Simulation summary

AlB2-type DyGa2(11-20) slab, 4.3 Å film
functional: PBE
spin polarisation near the Fermi level: -67.77 %
largest spin moment on one atom: 4.480 μB

BiCrS2Br2 [Pmm2, no. 25], 2D form, 2 layers
functional: rev-vdW-DF2
spin polarisation near the Fermi level: 99.98 %
largest spin moment on one atom: 2.981 μB

FePd3(1 1 0) slab [Pmmm, no. 47], 4.5 Å film
functional: PBE
remark: doubtful
spin polarisation near the Fermi level: -47.92 %

VPtSi [F-43m], Al substituting for Si, 25% Al
functional: LDA
remark: doubtful: the smearing may have much effect on the result
spin polarisation near the Fermi level: 50.44 %
net spin moment of the cell: 2.323 μB
largest spin moment on one atom: 0.573 μB

indium (In), (001)-cut slab, about 7 Å thick, with Fe for the outermost In
functional: PBEsol
spin polarisation near the Fermi level: -39.67 %
largest spin moment on one atom: 2.633 μB

MoCoSi [F-43m, no. 216]
functional: PBEsol
remark: doubtful
spin polarisation near the Fermi level: 48.69 %

L10 iron platinum(1 1 0) slab, 9.5 Å film
functional: PBEsol
remark: doubtful
spin polarisation near the Fermi level: -51.07 %

CoCu(11-20) slab [P-6m2, no. 187], 8.6 Å film
functional: PBEsol
remark: doubtful
spin polarisation near the Fermi level: -60.69 %